Within HSE06, Sr on Hf's site next to Ti on Hf's site in HfO2 (space group Pca21) is found to have a metastable transition level above valence band (-1/-2) of 1.10 eV and a metastable transition level below conduction band (-1/-2) of 4.99 eV.